According to DFT (PBEsol), K<sub>4</sub>Na<sub>2</sub>PBi (P-6m2) has a lowest ω<sub>opt</sub>(Γ) (< 0 if imaginary) of 48.17 cm⁻¹.
According to PET-OMAD-S (machine-learned potential), Au<sub>2</sub>CuSn<sub>4</sub> (C2/m) has a lowest ω<sub>opt</sub>(Γ) (< 0 if imaginary) of 31.92 cm⁻¹.
According to HSE06 hybrid DFT, Sc2FeAl4Sn2 (I4/mmm) has a lowest ω<sub>opt</sub>(Γ) (< 0 if imaginary) of 66.45 cm⁻¹.
According to r2SCAN meta-GGA, NaAlSi (P4/nmm) has a lowest ω<sub>opt</sub>(Γ) (< 0 if imaginary) of 107.6 cm⁻¹.
At the PET-OMat-S (machine-learned potential) level, WCo<sub>4</sub>Ga<sub>3</sub> (P4/mmm) shows a lowest ω<sub>opt</sub>(Γ) (< 0 if imaginary) of 80.25 cm⁻¹.
According to MACE-MPA-0 (machine-learned potential), Li<sub>2</sub>TaNbO<sub>6</sub> (Imm2) has a lowest ω<sub>opt</sub>(Γ) (< 0 if imaginary) of -124.5 cm⁻¹.
According to SevenNet-0 (machine-learned potential), Fe11Si (Cmmm) has a lowest ω<sub>opt</sub>(Γ) (< 0 if imaginary) of 62.76 cm⁻¹.
According to DFT (PBEsol), LiGaC<sub>4</sub>N<sub>4</sub> (P-43m) has a lowest ω<sub>opt</sub>(Γ) (< 0 if imaginary) of 55.36 cm⁻¹, a mean clamped-ion dielectric constant of 2.052, a n<sub>∞</sub> (orientational average) of 1.433 and a birefringence (n<sub>e</sub> − n<sub>o</sub>) of 0.000.
At the MACE-MPA-0+D3(BJ) (machine-learned potential) level, Cs<sub>3</sub>Ag<sub>2</sub>I (P4/mmm) shows a lowest ω<sub>opt</sub>(Γ) (< 0 if imaginary) of 29.48 cm⁻¹.
At the DFT-LDA level, rock-salt NpS (+2.4% biaxial strain in the (001) plane) shows a lowest ω<sub>opt</sub>(Γ) (< 0 if imaginary) of 283.4 cm⁻¹.
At the SevenNet-0 (machine-learned potential) level, Bi<sub>2</sub>CF<sub>2</sub> (P-3m1) shows a lowest ω<sub>opt</sub>(Γ) (< 0 if imaginary) of -129.9 cm⁻¹.
At the MACE-MPA-0 (machine-learned potential) level, Sn<sub>4</sub>SO<sub>7</sub> (R3) shows a lowest ω<sub>opt</sub>(Γ) (< 0 if imaginary) of 77.64 cm⁻¹.
At the PET-OMat-S (machine-learned potential) level, CsHg2AlTe4 (I222) shows a lowest ω<sub>opt</sub>(Γ) (< 0 if imaginary) of 15.26 cm⁻¹.
According to SevenNet-0 (machine-learned potential), UAg<sub>2</sub> (Cmcm) has a lowest ω<sub>opt</sub>(Γ) (< 0 if imaginary) of 35.05 cm⁻¹.
At the SevenNet-0 (machine-learned potential) level, FeIrMnGa (F-43m) shows a lowest ω<sub>opt</sub>(Γ) (< 0 if imaginary) of 119.9 cm⁻¹.
At the PET-OMat-S (machine-learned potential) level, Fe<sub>3</sub>Pt<sub>4</sub>Si (I4/mmm) shows a lowest ω<sub>opt</sub>(Γ) (< 0 if imaginary) of 65.46 cm⁻¹.